{"compound": "ScF3(100) at its sixfold site", "system": "reaction Sc* + 3 F* + 3 HBr(g) → Sc vacancy + ScBr3(g) + 3 HF(g) at a top Sc atom (originally bonded to 6 F), 1.62 nm² cell", "method": "HSE06-D3(BJ)//r2SCAN+rVV10", "remark": "r2SCAN+rVV10 missed its lab check on which materials etch; includes a rearrangement of the surface; the vacancy's form may be peculiar to r2SCAN+rVV10", "overall reaction energy per atom removed [eV]": 5.17}
{"compound": "F-covered monoclinic ZrO₂(1̄11), 18.0 F atoms/nm²", "system": "reaction Zr* + 4 F* + 4 H2O(g) → Zr vacancy + Zr(OH)4(g) + 4 HF(g) at a top Zr atom (originally bonded to 6 F; already out on the surface, 6.4 Å from its lattice site), for a reconstructed variant of the surface, lateral cell area 1.33 nm²", "method": "ωB97M-V//r2SCAN+rVV10", "remark": "r2SCAN+rVV10 missed its lab check on which materials etch; the surface has many rebuilt forms, and lower ones may exist; the surface is metastable, as it has a lower form", "overall reaction energy per atom removed [eV]": 4.77}
{"compound": "SnF₄(001) facet", "system": "reaction Sn* + 4 F* + 4 Ga(NMe2)3(g) → Sn vacancy + Sn(NMe2)4(g) + 4 GaF(NMe2)2(g) at a top Sn atom (originally bonded to 6 F), 1.65 nm² supercell", "method": "rev-vdW-DF2//r2SCAN+rVV10", "remark": "r2SCAN+rVV10 missed its lab check on which materials etch", "overall reaction energy per atom removed [eV]": 2.63}
{"compound": "(112̄0) surface of α-AlF₃", "system": "reaction Al* + 3 F* + HCOOH(g) → Al vacancy + AlF2(HCOO)(g) + HF(g) at a top Al atom (originally bonded to 5 F), 1.39 nm² supercell", "method": "HSE06-D3(BJ)//r2SCAN+rVV10", "remark": "r2SCAN+rVV10 missed its lab check on which materials etch", "overall reaction energy per atom removed [eV]": 3.56}
{"compound": "LaCl₃(101̄0) facet", "system": "reaction La* + 3 Cl* + Hdmae(g) → La vacancy + LaCl2(dmae)(g) + HCl(g) (dmae = 2-dimethylaminoethoxide) at a top La atom (originally bonded to 8 Cl), 1.96 nm² supercell", "method": "HSE06-D3(BJ)//r2SCAN+rVV10", "remark": "r2SCAN+rVV10 missed its lab check on which materials etch", "overall reaction energy per atom removed [eV]": 4.80}
{"compound": "β-ZrF₄(100) with one ZrF₄ adunit", "system": "reaction Zr* + 4 F* + 2 Hacnac(g) → ZrF2(acnac)2(g) + 2 HF(g) (acnac = 4-iminopent-2-en-2-olate) at the added Zr atom (originally bonded to 6 F), 1.54 nm² supercell", "method": "RPBE//r2SCAN+rVV10", "remark": "r2SCAN+rVV10 missed its lab check on which materials etch", "overall reaction energy per atom removed [eV]": 0.43}